First-principles data

KNa2Bi in Fm-3m by DFT (PBE) -> total magnetic moment per atom 0.00 Bohr magnetons per atom
cubic K2MnF6 by r²SCAN+U (remark: the magnetic order is undecided) -> maximum magnetic moment on an individual atom 2.50 μB, saturation magnetization 0.00 T, magnetic energy difference ΔE = E_other − EFM (lowest-energy other order) 0.0 meV per magnetic atom
K3Cu3P2 in R-3m, no. 166 by an optimally tuned hybrid (PBE-based) -> tuned short-range Hartree–Fock exchange fraction 23.3 %, Wannier spread Ω of the orbital used for tuning 3.30 Å²
KRh2Zn2B in P4/mmm, no. 123 by r2SCAN meta-GGA -> shear modulus G 57 GPa, Young's modulus E 137 GPa
CdCN2 in R-3m, no. 166 by the RPA on formation and cohesion (on PBE's orbitals) -> ACFDT-RPA formation energy 0.13 eV per atom, RPA cohesive energy 4.26 eV per atom
In2SiSe4 in I222, no. 23 by r²SCAN+rVV10 -> volume per atom 28.8 Å³/atom
Pb2HgWO6 in R3 by r2SCAN meta-GGA -> theoretical lowest direct bandgap 2.28 eV
BaSr5O6 in Cmmm by HSE06 hybrid DFT -> theoretical E_gap 4.01 eV